First-principles data

formula & space group & system & method & remark & result \\
\hline
H₄FeO₂Br₂ & No. 12 & - & HSE & - & largest spin moment on one atom 3.645 μB \\
zircon-type GdVO₄ & - & (100)-plane biaxial strain: +1.5%, cell clamped out of plane & GGA-PBEsol & - & largest spin moment on one atom 6.787 μB; energy relative to the unstrained cell 5.807 meV/atom; mean in-plane stress, positive in tension 4.849 GPa \\
NaEuAg₂Cu₂Ge₄ & No. 21 & - & r²SCAN & - & density of states within about 0.2 eV of the Fermi level 0.545 states/eV per atom; shear modulus (Hill average) 30.70 GPa; Young's modulus (Hill average) 80.93 GPa; largest spin moment on one atom 6.780 μB; Poisson's ratio (Hill average) 0.318; longitudinal speed of sound in a polycrystal 4.040 km/s \\
ZnCN₂ & No. 166 & - & PET-OMAD-S (machine-learned potential) & without LO-TO splitting & highest zone-center phonon 2056 cm⁻¹ \\